Calculated properties

Q: What does PBEsol give for Pbcn-phase HfO$_{2}$ with C substituting 3.12% of the cations (cell and ions relaxed to zero stress, single Hf$_{31}$CO$_{64}$ SQS cell) (remark: not checked against measurements)?
A: The shortest edge of the pseudocubic cell is 4.887 Å, the middle edge of the pseudocubic cell is 5.200 Å and the longest edge of the pseudocubic cell is 5.726 Å.

Task: estimate the r2SCAN+rVV10 result for t-phase ZrO$_{2}$ (P42/nmc) with 3.12% Mg (cation-site basis) and 1.56% compensating O vacancies (O-site basis) (Zr$_{31}$MgO$_{63}$ SQS supercell, one configuration, matched to the polar phase's (111) plane at -1% biaxial strain, own lowest-energy orientation) (remark: not checked against measurements).
Answer: shortest edge of the pseudocubic cell 5.070 Å, middle edge of the pseudocubic cell 5.072 Å and longest edge of the pseudocubic cell 5.186 Å